Simulation summary

SnTiO4 [Cmmm], (100) slab, 10.0 Å slab by MACE-MPA-0+D3(BJ) (machine-learned potential) -> surface formation energy 1.34 J m-2